| formula | space group | method | remark | theoretical minimum direct band gap [eV] |
|---|---|---|---|---|
| HoScO2Cl2 | Pmmn | hybrid DFT (HSE06) | 4f levels left out | 4.54 |